DFT results

compound; space group; case; method; hole eff. mass (directional harmonic avg.) [m0]; elastic strain energy [meV atom⁻¹]; average in-plane stress (tensile positive) [GPa]
ordered Mg₀.₂₅Cd₀.₅Zn₀.₂₅S; Pm; under biaxial strain of +1.2% in the (001) plane; DFT (PBEsol); 0.456; 1.833; 1.078